| Crystal | System | Theory | Remark | Result |
|---|---|---|---|---|
| monoclinic HfO2 | tungsten dopant on a hafnium site (WHf), most stable geometry for each charge state | DD-r2SCAN | the supercell may bias an open shell's anisotropy; not checked against measurements | lowest principal value of the elastic dipole (positive if it expands the crystal) (charge 0) -5.0 eV; middle principal value of the elastic dipole (positive if it expands the crystal) (charge 0) -4.0 eV; highest principal value of the elastic dipole (positive if it expands the crystal) (charge 0) -1.8 eV |
| wurtzite GaN | interstitial tungsten (W_{i}), most stable geometry for each charge state | r2SCAN | not checked against measurements | lowest principal value of the elastic dipole (positive if it expands the crystal) (charge +3, Fermi level at the valence band top) 18.3 eV; middle principal value of the elastic dipole (positive if it expands the crystal) (charge +3, Fermi level at the valence band top) 31.6 eV; highest principal value of the elastic dipole (positive if it expands the crystal) (charge +3, Fermi level at the valence band top) 31.7 eV |